{"compound": "Ag substituting for W at the (112)[1-10] symmetric tilt grain boundary in C11b WSi2", "system": "substituting on the most compressed W site, one solute atom per 0.82 nm²", "method": "DFT-r2SCAN", "remark": "not checked against measurements", "solute binding energy relative to a substitutional site in bulk WSi2, negative if bound [eV]": -0.53}